DFT results

compound, case, theory, remark, result
reaction Al(CH3)2Cl* → Al(CH3)Cl* + CH3* on Al/Cu-terminated θ-CuAl2(101), -, harmonic transition-state theory on optB88-vdW//rev-vdW-DF2, the same calculation in rev-vdW-DF2 missed its lab check on barriers, "log10(k_1/s⁻¹), forward step, T = 200 °C 7.7; log10(k_1/s⁻¹), forward step, T = 300 °C 8.5; log10(k_1/s⁻¹), forward step, T = 400 °C 9.1; log10 k_b (s⁻¹ per site, unit coverages) at 300 °C 8.9; log10 of the fraction of gas-phase collisions with the surface that lead to reaction at 300 °C 0.0"
the reaction Ru(dmpd)2* → Ru(dmpd)* + dmpd* on Ru(10-15) precovered with 5.9 NH per nm², "1.69 nm² cell, dmpd: 2,4-dimethylpentadienyl", harmonic transition-state theory on r²SCAN+rVV10//rev-vdW-DF2, "the same calculation in rev-vdW-DF2 missed its lab check on clean surfaces' barriers; the layer rearranges into a higher form than its reference, and a lower one may exist; the search may have missed a lower arrangement of the layer; may be too fast, as any rise to the separated fragments isn't counted; DFT didn't follow the whole path", "log10(k_1/s⁻¹), forward step, T = 200 °C 11.3; log10(k_1/s⁻¹), forward step, T = 300 °C 11.8; log10(k_1/s⁻¹), forward step, T = 400 °C 12.1; log10 γ (reaction probability per gas-phase collision with the surface, no blocking by the layer, 300 °C) 0.0"
splitting of surface-bound (CH3)2NNH2 into surface-bound CH3N(CH2)NH2 and one hydrogen adatom on rhodium (111) precovered with methylcyclopentadienyl at an areal density of 1.9 nm⁻², A = 1.57 nm², harmonic transition-state theory on optB88-vdW//rev-vdW-DF2, "the same calculation in rev-vdW-DF2 missed its lab check on clean surfaces' barriers; may be too fast, as any rise to the separated fragments isn't counted", "log10(k_1/s⁻¹), forward step, T = 200 °C 5.2; log10(k_1/s⁻¹), forward step, T = 300 °C 6.5; log10(k_1/s⁻¹), forward step, T = 400 °C 7.4"
reaction MoCp2Cl2* → Mo(cyclo[CCHCHCHCH])CpCl2* + H* on Mo(110) precovered with 11.4 Si per nm², A = 1.75 nm², harmonic transition-state theory on RPBE//rev-vdW-DF2, "the surface itself rearranges; may be too fast, as any rise to the separated fragments isn't counted; the reactant is unbound in this method, so this means little", "log10(k_1/s⁻¹), forward step, T = 200 °C 2.4; log10(k_1/s⁻¹), forward step, T = 300 °C 4.2; log10(k_1/s⁻¹), forward step, T = 400 °C 5.5"